Simulation summary

the gas-phase dissociation AlPhCl → AlPh + Cl was studied in CCSD(T)//ωB97X-D3(BJ) (remark: not checked against measurements), where its bond dissociation energy (BDE) at 0 K equals 3.56 eV.
Within ωB97M-V//ωB97X-D3(BJ), the gas-phase dissociation MoO2Cl2(SMe2) → MoOCl2(SMe2) + O (remark: not checked against measurements; a ground state's spin is unsure) is found to have a bond dissociation energy (BDE) at 0 K of 5.17 eV.
the gas-phase dissociation ZnMe(NMe2) → ZnMe + NMe2 was studied in r2SCAN-D4//ωB97X-D3(BJ) (remark: not checked against measurements), where its bond dissociation energy (BDE) at 0 K equals 2.75 eV.
the dissociation of gaseous In(CF3)2 into In(CF3) and CF3 was studied in r2SCAN-D4//ωB97X-D3(BJ) (remark: not checked against measurements), where its bond dissociation energy (BDE) at 0 K equals 0.91 eV.
the unimolecular decomposition of GeFI(g) to GeI(g) and F(g) was studied in r2SCAN-D4//ωB97X-D3(BJ) (remark: not checked against measurements), where its bond dissociation energy (BDE) at 0 K equals 5.27 eV.
Within CCSD(T)//ωB97X-D3(BJ), the unimolecular decomposition of RuO2Cl2(g) to RuO2Cl(g) and Cl(g) (remark: not checked against measurements; some of this molecule's thresholds have a large triples correction) is found to have a bond dissociation energy (BDE) at 0 K of 2.30 eV.
the unimolecular decomposition of NbF5(AsH3)(g) to NbF4(AsH3)(g) and F(g) was studied in PBE0-D3(BJ)//ωB97X-D3(BJ) (remark: not checked against measurements), where its bond dissociation energy (BDE) at 0 K equals 5.19 eV.
Within r2SCAN-D4//ωB97X-D3(BJ), the dissociation of gaseous NbCl5(AsH3) into NbCl5 and AsH3 (remark: not checked against measurements) is found to have a bond dissociation energy (BDE) at 0 K of 0.35 eV.
Within ωB97M-V//ωB97X-D3(BJ), the gas-phase dissociation Ir(Me-amd)(CO) → Ir(Me-amd) + CO (Me-amd: N,N'-dimethylacetamidinato) (remark: not checked against measurements; far from the other functionals) is found to have a bond dissociation energy (BDE) at 0 K of 3.00 eV.
Within PBE0-D3(BJ)//ωB97X-D3(BJ), the unimolecular decomposition of ReF4(g) to ReF3(g) and F(g) (remark: not checked against measurements) is found to have a bond dissociation energy (BDE) at 0 K of 4.67 eV.
Within B2GP-PLYP-D3(BJ)//ωB97X-D3(BJ), the unimolecular decomposition of CCl3I(g) to CCl2I(g) and Cl(g) (remark: not checked against measurements) is found to have a bond dissociation energy (BDE) at 0 K of 2.79 eV.
Within CCSD(T)//ωB97X-D3(BJ), the gas-phase dissociation SiMe3(NH2) → SiMe2(NH2) + CH3 (remark: not checked against measurements) is found to have a bond dissociation energy (BDE) at 0 K of 3.90 eV.
the dissociation of gaseous SbH2(SiH3) into SbH2 and SiH3 was studied in r2SCAN-D4//ωB97X-D3(BJ) (remark: not checked against measurements), where its bond dissociation energy (BDE) at 0 K equals 2.31 eV.
the unimolecular decomposition of CoCl2Br(g) to CoClBr(g) and Cl(g) was studied in r2SCAN-D4//ωB97X-D3(BJ) (remark: not checked against measurements), where its bond dissociation energy (BDE) at 0 K equals 2.57 eV.
Within PBE0-D3(BJ)//ωB97X-D3(BJ), the gas-phase dissociation Pt(MeCp)Me → PtMe + MeCp (remark: not checked against measurements; a ground state's spin is unsure) is found to have a bond dissociation energy (BDE) at 0 K of 2.41 eV.
the gas-phase dissociation IrMeF → IrF + CH3 was studied in r2SCAN-D4//ωB97X-D3(BJ) (remark: not checked against measurements; includes a large, rough spin-orbit shift; a ground state's spin is unsure), where its bond dissociation energy (BDE) at 0 K equals 2.78 eV.
Within CCSD(T)//ωB97X-D3(BJ), the gas-phase dissociation SnH2(NCMe) → SnH(NCMe) + H (NCMe: acetonitrile) (remark: not checked against measurements) is found to have a bond dissociation energy (BDE) at 0 K of 2.71 eV.
Within ωB97M-V//ωB97X-D3(BJ), the gas-phase dissociation CF3I → CF2I + F (remark: not checked against measurements) is found to have a bond dissociation energy (BDE) at 0 K of 5.17 eV.
Within B2GP-PLYP-D3(BJ)//ωB97X-D3(BJ), the gas-phase dissociation P(vinyl)2 → P(vinyl) + C2H3 (remark: not checked against measurements) is found to have a bond dissociation energy (BDE) at 0 K of 3.18 eV.
Within r2SCAN-D4//ωB97X-D3(BJ), the gas-phase dissociation MoO2Cl(OMe) → MoO2(OMe) + Cl (remark: not checked against measurements) is found to have a bond dissociation energy (BDE) at 0 K of 4.46 eV.
the gas-phase dissociation Mo(MeCp) → Mo + MeCp was studied in CCSD(T)//ωB97X-D3(BJ) (remark: not checked against measurements), where its bond dissociation energy (BDE) at 0 K equals 2.28 eV.
the gas-phase dissociation BCl2(NMe3) → BCl2 + NMe3 was studied in PBE0-D3(BJ)//ωB97X-D3(BJ) (remark: not checked against measurements), where its bond dissociation energy (BDE) at 0 K equals 1.46 eV.
the gas-phase dissociation Hf(MeCp)(NMe2)2 → Hf(NMe2)2 + MeCp was studied in r2SCAN-D4//ωB97X-D3(BJ) (remark: not checked against measurements), where its bond dissociation energy (BDE) at 0 K equals 4.30 eV.
Within CCSD(T)//ωB97X-D3(BJ), the dissociation of gaseous GaH2(NH2) into GaH2 and NH2 (remark: not checked against measurements) is found to have a bond dissociation energy (BDE) at 0 K of 4.04 eV.